Relaxed structures from a DFT study of interstitial H near the interface of amorphous Al2O3 on monolayer WSe2

They can include metastable forms and reference structures, such as a clean host or a free molecule. Learned potentials proposed many of the starting structures, and made any amorphous part.

A periodic cell (Al64H9O100Se32W16, charge -1), relaxed in r2SCAN+rVV10:
221
Lattice="13.1978 0 0 0 11.4296 0 0 0 19.3007" pbc="T T T"
Se 7.55 1.147 1.534
Se 4.255 1.155 1.543
Se 4.25 6.824 1.517
Se 7.557 6.828 1.524
Se 2.592 9.712 1.514
Se 5.892 9.715 1.502
Se 9.203 9.706 1.521
Se 12.497 9.716 1.54
Se 0.973 1.124 1.567
Se 10.848 1.132 1.573
Se 2.6 3.979 1.555
Se 5.895 3.979 1.554
Se 9.186 4 1.584
Se 12.493 4.01 1.596
Se 0.946 6.845 1.555
Se 10.85 6.856 1.566
W 2.623 0.177 3.204
W 5.897 0.188 3.195
W 9.185 0.176 3.203
W 12.505 0.178 3.226
W 0.96 3.036 3.24
W 4.248 3.039 3.236
W 7.543 3.036 3.23
W 10.837 3.039 3.239
W 2.613 5.886 3.209
W 5.903 5.894 3.204
W 9.197 5.904 3.23
W 12.491 5.907 3.241
W 4.247 8.741 3.165
W 7.539 8.746 3.169
W 0.953 8.764 3.204
W 10.848 8.759 3.211
Se 5.882 9.698 4.826
Se 9.166 9.69 4.839
Se 0.967 1.119 4.883
Se 4.261 1.123 4.889
Se 7.538 1.119 4.882
Se 10.827 1.118 4.884
Se 2.601 3.995 4.905
Se 5.897 4.001 4.895
Se 9.186 3.991 4.903
Se 12.496 3.99 4.908
Se 0.966 6.856 4.862
Se 4.259 6.853 4.857
Se 7.537 6.867 4.871
Se 10.84 6.867 4.902
Se 2.626 9.689 4.851
Se 12.499 9.705 4.881
H 1.391 7.487 7.072
H 1.697 11.065 7.117
H 9.485 6.216 7.464
O 12.304 0.528 7.693
H 7.392 8.429 7.752
O 6.912 9.276 7.793
O 9.663 10.222 7.783
O 1.447 10.475 7.837
O 1.356 2.193 7.944
O 9.396 5.393 7.949
O 1.288 7.561 8.037
Al 10.586 0.354 8.092
O 6.794 6.048 8.116
O 9.048 1.082 8.22
O 4.154 7.444 8.154
O 6.556 0.387 8.306
O 6.996 3.322 8.321
O 11.984 5.935 8.346
O 4.219 1.859 8.427
O 11.591 3.164 8.351
O 12.082 8.898 8.352
Al 7.975 10.818 8.364
Al 12.922 2.116 8.469
O 4.319 4.661 8.549
Al 5.27 8.864 8.517
O 4.176 10.236 8.633
Al 12.96 10.492 8.589
Al 5.303 3.226 8.719
Al 12.821 7.319 8.745
Al 10.856 4.678 8.837
Al 7.874 4.897 8.811
Al 5.298 6.227 8.893
Al 5.004 0.347 9.011
Al 2.549 1.942 9.118
Al 8.188 2.269 9.108
Al 2.676 7.273 9.111
Al 10.515 9.374 9.065
Al 2.398 10.217 9.397
O 9.241 3.641 9.529
O 11.301 10.96 9.655
O 5.909 7.936 9.832
O 2.256 5.779 9.911
O 9.678 8.133 9.876
O 0.666 10.002 10.033
O 2.635 0.409 10.063
O 8.267 10.407 10.098
O 13.098 1.655 10.236
Al 3.543 4.535 10.233
O 2.848 8.627 10.268
O 2.409 3.112 10.469
O 5.208 3.308 10.544
O 0.067 7.34 10.49
O 7.662 1.664 10.644
O 10.562 5.431 10.648
O 7.517 4.948 10.661
O 4.861 5.853 10.654
O 5.026 0.554 10.756
Al 8.425 8.885 11.121
Al 11.885 0.644 11.151
Al 9.149 4.36 11.243
Al 0.941 5.887 11.16
O 13.179 4.366 11.267
Al 10.599 7.172 11.283
Al 8.486 0.192 11.449
Al 13.114 9.121 11.387
Al 0.833 2.708 11.54
Al 5.666 7.562 11.504
O 10.161 0.86 11.63
Al 6.087 1.727 11.566
Al 5.947 4.666 11.61
Al 3.447 0.533 11.723
O 11.385 8.763 11.691
O 8.985 7.374 11.976
O 6.799 8.851 12.031
Al 2.942 8.649 12.072
O 10.361 3.394 12.151
Al 11.648 4.636 12.178
O 12.548 10.743 12.24
O 1.919 6.08 12.545
O 9.01 10.014 12.452
O 3.538 10.31 12.502
O 6.99 0.352 12.56
O 1.793 0.902 12.603
O 12.464 1.754 12.64
O 4.301 7.695 12.64
O 1.234 8.777 12.56
O 6.529 3.204 12.656
O 6.364 6.271 12.658
O 11.575 6.386 12.656
O 4.222 1.786 12.859
O 4.446 4.675 13.003
O 1.702 3.353 13.099
O 8.666 5.022 13.128
Al 10.746 9.912 13.057
Al 10.51 1.84 13.21
Al 8.023 6.663 13.174
Al 0.225 0.414 13.493
Al 7.195 9.57 13.632
O 8.66 2.123 13.766
O 12.137 4.202 13.835
Al 2.56 4.975 13.753
Al 4.916 6.384 13.817
Al 5.108 3.125 13.923
Al 7.876 3.689 13.919
Al 2.654 1.823 14.014
O 10.706 11.428 14.025
Al 7.445 0.919 14.149
Al 11.72 6.977 14.291
Al 1.082 8.874 14.302
Al 3.825 10.367 14.27
Al 0.4 3.475 14.398
O 7.792 7.953 14.357
O 10.884 8.599 14.363
O 5.502 9.887 14.601
O 0.367 10.441 14.699
O 3.502 6.077 14.84
O 2.782 8.986 14.833
O 7.85 10.779 14.781
O 6.088 1.748 14.923
O 0.803 1.774 14.861
O 6.471 4.258 14.865
O 10.899 2.236 14.975
O 3.568 3.176 14.957
O 0.116 7.543 14.953
O 3.229 0.407 15.06
O 1.318 4.827 15.073
Al 11.128 3.975 15.324
O 11.005 5.857 15.473
O 5.741 6.919 15.485
Al 10.522 0.556 15.708
O 9.311 4.093 15.896
Al 7.474 7.555 16.098
Al 10.472 8.859 16.109
O 12.711 3.527 16.267
O 8.86 1.119 16.385
Al 4.304 6.335 16.364
Al 5.693 10.054 16.389
O 12.083 0.409 16.534
O 9.323 7.618 16.518
O 9.825 10.385 16.526
Al 0.092 10.491 16.536
Al 8.142 10.819 16.54
Al 0.117 1.725 16.634
Al 6.545 4.613 16.579
Al 5.999 1.689 16.697
Al 3.559 3.416 16.737
Al 0.807 4.736 16.749
Al 9.567 5.851 16.668
Al 2.927 8.824 16.654
Al 0.084 7.715 16.78
O 7.116 9.14 16.827
O 7.686 5.899 16.892
O 12.047 8.974 16.892
O 4.024 10.177 16.898
O 1.297 0.392 17.029
Al 8.879 2.737 16.997
O 4.794 4.729 17.016
O 1.242 9.072 16.993
O 6.511 0.069 17.071
Al 3.107 0.39 17.094
O 4.311 1.87 17.173
O 7.09 3.024 17.259
O 1.989 3.625 17.413
O 3.526 7.422 17.383
O 0.218 6.174 17.493
O 10.413 5.404 18.15
O 10.144 2.796 18.2
H 11.334 5.701 18.166
H 11.671 2.289 18.341
O 12.666 2.071 18.396
H 10.334 3.76 18.361
H 3.124 0.226 18.715
H 13.08 2.803 18.876

A periodic cell (Al64H9O100Se32W16, charge -1), relaxed in r2SCAN+rVV10:
221
Lattice="13.1978 0 0 0 11.4296 0 0 0 19.3007" pbc="T T T"
Se 4.307 1.171 1.533
Se 7.604 1.164 1.526
Se 2.653 3.997 1.547
Se 5.95 3.997 1.546
Se 4.305 6.842 1.51
Se 7.612 6.845 1.517
Se 1.001 6.863 1.548
Se 2.646 9.729 1.507
Se 5.946 9.731 1.494
Se 9.257 9.722 1.513
Se 12.552 9.733 1.532
Se 1.025 1.141 1.558
Se 10.9 1.147 1.568
Se 9.24 4.018 1.579
Se 12.547 4.026 1.588
Se 10.905 6.871 1.558
W 2.676 0.194 3.196
W 5.951 0.205 3.186
W 9.237 0.192 3.196
W 12.558 0.194 3.219
W 1.014 3.053 3.232
W 4.303 3.055 3.226
W 7.597 3.052 3.223
W 10.891 3.056 3.232
W 2.668 5.903 3.202
W 5.957 5.911 3.197
W 9.251 5.921 3.223
W 12.545 5.924 3.233
W 1.008 8.781 3.197
W 4.301 8.759 3.159
W 7.593 8.762 3.162
W 10.902 8.774 3.203
Se 2.68 9.708 4.845
Se 5.938 9.717 4.818
Se 9.222 9.706 4.831
Se 1.02 1.136 4.877
Se 4.315 1.14 4.879
Se 7.591 1.136 4.874
Se 10.88 1.135 4.877
Se 2.656 4.011 4.897
Se 5.95 4.018 4.886
Se 9.241 4.007 4.895
Se 12.551 4.006 4.901
Se 1.021 6.873 4.854
Se 4.315 6.87 4.85
Se 7.591 6.884 4.865
Se 10.895 6.884 4.895
Se 12.553 9.722 4.874
H 1.383 7.475 7.073
H 1.693 11.044 7.113
H 9.475 6.207 7.466
O 12.296 0.518 7.696
H 7.381 8.418 7.754
O 6.902 9.266 7.796
O 9.654 10.213 7.788
O 1.44 10.461 7.838
O 1.348 2.184 7.947
O 9.387 5.383 7.951
O 1.279 7.549 8.039
Al 10.578 0.345 8.1
O 6.785 6.039 8.118
O 9.041 1.073 8.224
O 4.145 7.434 8.156
O 6.549 0.379 8.306
O 6.987 3.313 8.324
O 11.974 5.926 8.35
O 4.21 1.849 8.43
O 11.582 3.155 8.352
O 12.074 8.889 8.353
Al 7.966 10.808 8.367
Al 12.913 2.107 8.471
Al 5.261 8.854 8.521
O 4.31 4.651 8.551
O 4.168 10.226 8.635
Al 12.953 10.481 8.589
Al 5.294 3.216 8.723
Al 12.813 7.31 8.747
Al 10.847 4.669 8.839
Al 7.864 4.888 8.813
Al 5.29 6.217 8.895
Al 4.996 0.337 9.013
Al 2.54 1.932 9.121
Al 8.179 2.259 9.111
Al 2.667 7.263 9.114
Al 10.508 9.364 9.069
Al 2.39 10.207 9.399
O 9.232 3.632 9.531
O 11.294 10.949 9.659
O 5.9 7.926 9.835
O 2.247 5.769 9.913
O 9.669 8.124 9.88
O 0.658 9.992 10.034
O 2.626 0.399 10.066
O 8.256 10.398 10.101
O 13.088 1.647 10.238
Al 3.534 4.526 10.236
O 2.84 8.617 10.27
O 2.399 3.103 10.472
O 5.198 3.299 10.547
O 0.059 7.331 10.492
O 7.653 1.655 10.647
O 7.508 4.939 10.663
O 10.553 5.422 10.651
O 4.852 5.843 10.657
O 5.018 0.544 10.758
Al 8.416 8.876 11.125
Al 11.877 0.634 11.154
Al 9.14 4.351 11.246
Al 0.933 5.878 11.162
O 13.169 4.358 11.269
Al 10.59 7.163 11.286
Al 13.106 9.112 11.39
Al 8.477 0.183 11.452
Al 0.823 2.702 11.54
Al 5.657 7.553 11.507
O 10.153 0.851 11.633
Al 6.077 1.716 11.571
Al 5.938 4.656 11.612
Al 3.439 0.522 11.725
O 11.377 8.754 11.694
O 8.976 7.366 11.98
O 6.79 8.841 12.036
Al 2.934 8.638 12.075
O 10.352 3.385 12.153
Al 11.639 4.627 12.18
O 12.541 10.734 12.243
O 1.91 6.071 12.548
O 9.003 10.005 12.454
O 3.532 10.298 12.504
O 6.981 0.343 12.563
O 1.788 0.888 12.609
O 12.458 1.745 12.642
O 4.293 7.685 12.643
O 1.226 8.768 12.563
O 6.521 3.195 12.658
O 6.355 6.261 12.661
O 11.566 6.377 12.659
O 4.216 1.776 12.861
O 4.437 4.665 13.005
O 1.693 3.343 13.1
O 8.657 5.013 13.13
Al 10.738 9.903 13.059
Al 10.502 1.831 13.212
Al 8.014 6.654 13.177
Al 0.219 0.404 13.496
Al 7.184 9.56 13.637
O 8.652 2.114 13.768
O 12.129 4.192 13.837
Al 2.552 4.965 13.755
Al 4.908 6.373 13.82
Al 5.1 3.116 13.925
Al 7.867 3.68 13.921
Al 2.646 1.812 14.018
O 10.699 11.419 14.028
Al 7.438 0.909 14.152
Al 11.713 6.968 14.293
Al 1.074 8.865 14.305
Al 3.817 10.357 14.273
Al 0.391 3.464 14.4
O 7.783 7.943 14.36
O 10.876 8.591 14.366
O 5.492 9.877 14.607
O 0.359 10.432 14.703
O 3.493 6.067 14.843
O 2.773 8.978 14.838
O 7.842 10.768 14.784
O 6.081 1.739 14.925
O 0.797 1.765 14.864
O 6.462 4.249 14.867
O 10.891 2.227 14.976
O 3.559 3.167 14.959
O 0.109 7.534 14.956
O 3.224 0.397 15.064
O 1.309 4.817 15.074
Al 11.12 3.967 15.326
O 10.997 5.849 15.475
O 5.732 6.909 15.488
Al 10.515 0.547 15.711
O 9.303 4.085 15.898
Al 7.465 7.546 16.101
Al 10.464 8.851 16.111
O 12.703 3.517 16.268
O 8.852 1.11 16.385
Al 4.295 6.326 16.367
Al 5.684 10.045 16.395
O 12.077 0.401 16.537
O 9.315 7.609 16.521
O 9.818 10.377 16.529
Al 0.084 10.481 16.54
Al 8.134 10.81 16.542
Al 0.112 1.716 16.637
Al 6.537 4.604 16.581
Al 5.992 1.681 16.699
Al 3.551 3.408 16.738
Al 9.559 5.842 16.67
Al 2.918 8.816 16.659
Al 0.799 4.726 16.75
Al 0.076 7.705 16.784
O 7.107 9.13 16.831
O 7.678 5.889 16.895
O 12.039 8.964 16.895
O 4.015 10.168 16.906
O 1.291 0.381 17.033
Al 8.872 2.728 16.997
O 4.785 4.72 17.019
O 1.233 9.062 16.998
O 6.503 0.06 17.075
Al 3.101 0.383 17.098
O 4.304 1.863 17.173
O 7.083 3.015 17.26
O 1.98 3.614 17.413
O 3.517 7.412 17.386
O 0.21 6.164 17.496
O 10.14 2.787 18.197
O 10.408 5.396 18.151
H 11.33 5.692 18.164
H 11.67 2.28 18.342
O 12.665 2.064 18.398
H 10.33 3.751 18.358
H 3.122 0.232 18.721
H 13.078 2.798 18.876

A periodic cell (Al64H9O100Se32W16, charge +1), relaxed in r2SCAN+rVV10:
221
Lattice="13.1978 0 0 0 11.4296 0 0 0 19.3007" pbc="T T T"
Se 3.943 0.906 1.549
Se 7.259 0.909 1.548
Se 3.947 6.592 1.526
Se 7.266 6.602 1.542
Se 2.29 9.475 1.538
Se 5.602 9.477 1.518
Se 8.916 9.479 1.547
Se 0.664 0.89 1.603
Se 10.564 0.916 1.592
Se 2.289 3.753 1.565
Se 5.6 3.753 1.555
Se 8.903 3.776 1.594
Se 12.185 3.797 1.639
Se 0.635 6.615 1.581
Se 10.554 6.64 1.61
Se 12.197 9.489 1.571
W 3.947 2.807 3.227
W 7.248 2.812 3.232
W 2.311 5.658 3.221
W 5.602 5.665 3.21
W 0.653 8.53 3.226
W 3.953 8.506 3.177
W 7.247 8.519 3.19
W 10.552 8.54 3.248
W 2.319 11.369 3.229
W 5.599 11.38 3.204
W 8.898 11.377 3.225
W 0.661 2.811 3.261
W 10.539 2.815 3.269
W 8.897 5.676 3.252
W 12.193 5.686 3.28
W 12.208 11.379 3.256
Se 5.585 9.464 4.846
Se 0.676 0.896 4.903
Se 3.966 0.898 4.892
Se 7.239 0.896 4.885
Se 10.537 0.893 4.914
Se 2.315 3.766 4.913
Se 5.596 3.766 4.892
Se 8.879 3.765 4.924
Se 12.202 3.765 4.939
Se 0.675 6.625 4.896
Se 3.96 6.617 4.869
Se 7.232 6.636 4.886
Se 10.537 6.645 4.93
Se 2.334 9.449 4.867
Se 8.867 9.468 4.873
Se 12.211 9.479 4.914
H 1.407 7.55 7.022
H 1.74 11.124 7.105
H 9.557 6.232 7.438
O 12.362 0.584 7.683
H 7.46 8.512 7.721
O 6.976 9.354 7.791
O 9.721 10.277 7.763
O 1.498 10.525 7.822
O 1.409 2.241 7.917
O 9.464 5.419 7.941
O 1.329 7.604 7.987
Al 10.642 0.414 8.055
O 6.875 6.114 8.143
O 4.226 7.491 8.105
O 9.108 1.132 8.239
O 6.635 0.46 8.341
O 7.072 3.384 8.326
O 12.042 5.984 8.35
O 12.143 8.964 8.348
O 4.294 1.924 8.406
O 11.645 3.206 8.355
Al 8.047 10.881 8.369
Al 12.98 2.166 8.458
O 4.395 4.723 8.543
Al 5.326 8.923 8.482
O 4.236 10.294 8.614
Al 13.017 10.555 8.585
Al 5.379 3.286 8.707
Al 12.869 7.38 8.722
Al 10.921 4.722 8.832
Al 7.949 4.95 8.816
Al 5.369 6.297 8.893
Al 5.063 0.404 8.995
Al 2.734 7.312 9.029
Al 2.619 2.006 9.073
Al 8.247 2.32 9.119
Al 10.575 9.441 9.051
Al 2.457 10.27 9.368
O 9.31 3.688 9.547
O 11.361 11.027 9.652
O 5.932 8 9.82
O 2.31 5.839 9.874
O 9.768 8.188 9.878
O 2.704 0.473 10.016
O 0.729 10.081 10.035
O 8.377 10.464 10.114
O 13.158 1.725 10.241
Al 3.602 4.605 10.199
O 2.88 8.65 10.205
O 2.484 3.171 10.438
O 5.298 3.361 10.544
O 0.107 7.412 10.476
O 5.097 0.608 10.744
O 7.729 1.731 10.674
O 7.601 5.012 10.679
O 10.644 5.479 10.667
O 4.923 5.902 10.663
Al 11.949 0.702 11.146
Al 0.999 5.966 11.126
Al 8.532 8.931 11.111
Al 9.229 4.412 11.244
O 0.064 4.434 11.273
Al 10.7 7.232 11.283
Al 8.553 0.266 11.446
Al 13.173 9.191 11.377
Al 0.919 2.779 11.499
Al 5.742 7.633 11.495
Al 6.127 1.805 11.553
Al 6.032 4.731 11.595
Al 3.509 0.591 11.658
O 10.232 0.897 11.673
O 11.446 8.843 11.706
O 9.09 7.438 11.991
Al 2.972 8.628 11.993
O 6.902 8.894 12.012
O 10.423 3.45 12.184
Al 11.721 4.696 12.176
O 12.621 10.811 12.26
O 3.576 10.335 12.389
O 1.863 1 12.547
O 2.011 6.221 12.496
O 9.058 10.064 12.52
O 7.062 0.378 12.579
O 4.377 7.78 12.638
O 1.297 8.849 12.557
O 12.535 1.821 12.671
O 6.597 3.265 12.68
O 6.438 6.339 12.663
O 11.69 6.453 12.655
O 4.311 1.872 12.812
O 4.503 4.761 13.05
O 1.801 3.454 13.071
Al 10.842 9.984 13.074
Al 10.594 1.895 13.235
O 8.739 5.102 13.166
Al 8.101 6.741 13.174
Al 0.316 0.486 13.482
Al 7.401 9.662 13.559
Al 2.628 5.119 13.718
O 8.722 2.18 13.819
O 12.216 4.267 13.838
Al 4.995 6.471 13.811
Al 2.735 1.952 13.898
Al 5.181 3.211 13.918
Al 7.962 3.76 13.932
O 10.79 0.059 14.07
Al 7.502 0.984 14.149
Al 3.922 10.366 14.109
Al 11.837 7.037 14.289
Al 1.178 8.956 14.294
Al 0.489 3.543 14.376
O 7.9 8.048 14.363
O 11.008 8.663 14.374
O 5.556 9.923 14.581
O 0.501 10.537 14.723
O 3.339 0.447 14.866
O 0.961 1.859 14.867
O 6.542 4.252 14.906
O 3.569 6.203 14.853
O 2.877 9.099 14.861
O 7.848 10.857 14.859
O 6.134 1.72 14.987
O 10.966 2.304 15.008
O 3.675 3.176 14.977
O 0.236 7.622 14.967
O 1.42 4.898 15.051
Al 11.215 4.048 15.333
O 11.107 5.936 15.485
O 5.866 6.959 15.473
Al 10.682 0.641 15.751
O 9.396 4.164 15.92
Al 7.595 7.637 16.097
Al 10.622 8.905 16.114
O 12.8 3.605 16.25
Al 5.755 10.049 16.316
Al 4.412 6.44 16.36
O 8.94 1.149 16.477
O 9.427 7.707 16.539
O 9.999 10.448 16.523
Al 8.33 10.842 16.543
Al 3.232 0.525 16.633
O 12.281 0.525 16.559
Al 6.63 4.714 16.591
Al 0.223 10.57 16.557
Al 6.067 1.85 16.719
Al 0.328 1.864 16.678
Al 3.611 3.489 16.726
Al 0.884 4.802 16.72
Al 9.669 5.924 16.678
Al 3.046 8.973 16.675
Al 0.223 7.796 16.793
O 7.784 5.986 16.894
O 12.188 9.054 16.905
O 7.212 9.256 16.852
Al 8.992 2.803 17.023
O 4.846 4.797 17.013
O 1.371 9.169 17.04
O 4.121 10.399 16.959
O 1.542 0.49 17.089
O 4.343 1.879 17.192
O 6.564 0.168 17.272
O 7.172 3.113 17.298
O 2.005 3.578 17.343
O 3.825 7.652 17.374
O 0.414 6.258 17.493
H 6.46 0.019 18.234
O 10.273 2.837 18.204
O 10.499 5.444 18.15
H 11.395 5.79 18.25
O 12.832 2.17 18.407
H 11.832 2.354 18.357
H 10.457 3.796 18.385
H 0.024 2.874 18.945

A periodic cell (Al64H9O100Se32W16, charge +1), relaxed in r2SCAN+rVV10:
221
Lattice="13.1978 0 0 0 11.4296 0 0 0 19.3007" pbc="T T T"
Se 4.12 1.111 1.504
Se 7.442 1.111 1.508
Se 5.779 3.95 1.523
Se 2.459 3.952 1.535
Se 0.81 6.809 1.548
Se 4.123 6.786 1.496
Se 7.44 6.793 1.508
Se 2.461 9.665 1.499
Se 5.775 9.666 1.474
Se 9.086 9.67 1.512
Se 12.366 9.681 1.535
Se 0.832 1.087 1.57
Se 10.729 1.099 1.567
Se 9.071 3.966 1.569
Se 12.361 3.98 1.596
Se 10.726 6.827 1.569
W 4.128 8.705 3.141
W 2.488 0.135 3.185
W 5.781 0.145 3.152
W 9.063 0.14 3.192
W 12.378 0.14 3.224
W 0.834 3.003 3.23
W 4.121 3.01 3.191
W 7.42 2.999 3.204
W 10.712 3.003 3.236
W 2.487 5.853 3.191
W 5.778 5.859 3.179
W 9.071 5.868 3.22
W 12.364 5.873 3.24
W 0.826 8.727 3.191
W 7.416 8.711 3.152
W 10.723 8.727 3.211
Se 4.142 1.09 4.839
Se 4.137 6.818 4.836
Se 2.507 9.651 4.829
Se 5.76 9.667 4.804
Se 9.035 9.657 4.834
Se 0.848 1.084 4.874
Se 7.405 1.084 4.855
Se 10.702 1.08 4.883
Se 2.488 3.958 4.883
Se 5.767 3.961 4.862
Se 9.052 3.953 4.891
Se 12.373 3.954 4.906
Se 0.846 6.821 4.853
Se 7.406 6.831 4.854
Se 10.711 6.832 4.899
Se 12.379 9.668 4.88
H 1.374 7.461 7.041
H 1.722 11.036 7.104
H 9.529 6.205 7.443
O 12.332 0.528 7.689
H 7.417 8.44 7.731
O 6.936 9.284 7.801
O 9.686 10.226 7.775
O 1.469 10.46 7.835
O 1.379 2.195 7.936
O 9.433 5.39 7.942
O 1.298 7.545 8.008
Al 10.612 0.36 8.072
O 6.831 6.068 8.14
O 4.19 7.437 8.137
O 9.074 1.082 8.224
O 6.59 0.398 8.325
O 11.613 3.156 8.347
O 7.037 3.337 8.318
O 4.253 1.866 8.419
O 12.016 5.929 8.352
O 12.107 8.907 8.351
Al 8.005 10.823 8.367
Al 12.947 2.115 8.462
Al 5.295 8.864 8.513
O 4.356 4.665 8.55
O 4.2 10.233 8.637
Al 12.985 10.497 8.586
Al 5.343 3.228 8.704
Al 12.836 7.326 8.734
Al 10.889 4.673 8.828
Al 7.915 4.908 8.806
Al 5.331 6.236 8.905
Al 5.028 0.347 9.002
Al 2.58 1.946 9.097
Al 8.223 2.278 9.101
Al 2.696 7.256 9.058
Al 10.54 9.384 9.056
Al 2.42 10.211 9.387
O 9.282 3.646 9.533
O 11.323 10.971 9.658
O 5.906 7.939 9.85
O 2.277 5.78 9.902
O 9.723 8.141 9.887
O 2.662 0.412 10.041
O 0.687 10.023 10.043
O 8.312 10.411 10.114
O 13.115 1.674 10.246
Al 3.565 4.538 10.208
O 2.843 8.596 10.234
O 2.444 3.111 10.463
O 5.262 3.305 10.541
O 0.069 7.359 10.489
O 7.703 1.687 10.651
O 7.569 4.959 10.668
O 10.61 5.431 10.667
O 4.881 5.837 10.677
O 5.057 0.562 10.751
Al 11.906 0.65 11.148
Al 0.957 5.914 11.139
Al 8.467 8.88 11.116
Al 9.199 4.359 11.238
O 0.028 4.382 11.293
Al 10.642 7.181 11.291
Al 8.509 0.212 11.444
Al 13.129 9.137 11.388
Al 6.113 1.751 11.541
Al 0.869 2.72 11.518
Al 5.694 7.576 11.524
Al 6.009 4.672 11.581
Al 3.476 0.53 11.681
O 10.19 0.847 11.668
O 11.404 8.783 11.72
O 9.023 7.377 11.983
Al 2.93 8.575 12.021
O 6.844 8.841 12.051
O 10.396 3.398 12.179
Al 11.683 4.65 12.191
O 12.572 10.759 12.263
O 3.552 10.275 12.423
O 1.942 6.185 12.525
O 9.012 10.007 12.504
O 7.014 0.366 12.558
O 1.813 0.935 12.569
O 1.252 8.809 12.573
O 12.497 1.771 12.674
O 6.545 3.222 12.669
O 6.387 6.262 12.67
O 11.617 6.402 12.675
O 4.327 7.71 12.666
O 4.244 1.817 12.836
O 1.762 3.397 13.106
O 4.422 4.689 13.098
O 8.701 5.031 13.149
Al 10.782 9.935 13.073
Al 10.547 1.845 13.234
Al 8.056 6.665 13.176
Al 0.258 0.426 13.489
Al 7.369 9.565 13.611
Al 2.571 5.084 13.73
O 8.681 2.128 13.8
Al 4.951 6.387 13.834
Al 2.686 1.888 13.908
Al 5.144 3.134 13.931
Al 7.909 3.698 13.916
O 12.185 4.221 13.855
O 10.736 0.012 14.064
Al 7.469 0.915 14.142
Al 3.902 10.285 14.146
Al 11.756 7.006 14.302
Al 1.12 8.904 14.309
Al 0.448 3.487 14.404
O 7.864 7.953 14.376
O 10.926 8.629 14.389
O 5.509 9.873 14.683
O 0.434 10.482 14.739
O 7.865 10.791 14.817
O 3.284 0.38 14.885
O 0.891 1.794 14.89
O 6.505 4.213 14.896
O 3.514 6.148 14.884
O 2.814 9.04 14.887
O 6.091 1.708 14.952
O 10.925 2.254 15.013
O 0.162 7.574 14.974
O 3.663 3.037 15.055
O 1.403 4.817 15.098
Al 11.164 4.003 15.335
O 11.058 5.887 15.497
O 5.823 6.87 15.476
Al 10.556 0.58 15.743
O 9.358 4.124 15.927
Al 7.533 7.575 16.117
Al 10.509 8.891 16.128
O 12.759 3.549 16.27
O 8.849 1.144 16.431
Al 4.373 6.409 16.377
Al 5.689 10.06 16.451
Al 3.07 0.388 16.612
O 12.156 0.438 16.556
Al 6.589 4.664 16.582
O 9.371 7.65 16.556
O 9.863 10.42 16.556
Al 0.101 10.488 16.564
Al 8.166 10.816 16.575
Al 6.187 1.696 16.69
Al 0.163 1.775 16.661
Al 3.542 3.551 16.716
Al 9.621 5.878 16.696
Al 2.96 8.897 16.703
Al 0.83 4.758 16.763
Al 0.121 7.742 16.798
O 7.739 5.924 16.917
O 12.09 9.011 16.904
O 7.13 9.151 16.856
Al 8.945 2.773 17.025
O 4.815 4.764 17.032
O 1.278 9.106 17.048
O 3.986 10.342 17.021
O 6.518 0.07 17.143
O 1.414 0.443 17.113
O 4.289 1.815 17.328
O 7.124 3.069 17.301
O 2.007 3.629 17.446
O 3.747 7.584 17.405
O 0.304 6.209 17.507
O 10.221 2.806 18.21
O 10.458 5.401 18.17
H 11.361 5.737 18.247
H 4.28 1.719 18.315
O 12.709 2.099 18.402
H 11.704 2.304 18.351
H 10.408 3.771 18.38
H 13.103 2.816 18.921
